At the DD-PBE0 on HSE06 geometries level, the Mg_{Hf}-W_{Hf} complex in m-HfO2 (charge -1, spin 1/2, about C1 symmetry, nucleus: Hf with 7 O at 2.04 to 2.24 Å, 3.48 Å from the atom with the most spin) shows a net spin on the atom (in its Voronoi cell) of 0.001 electrons.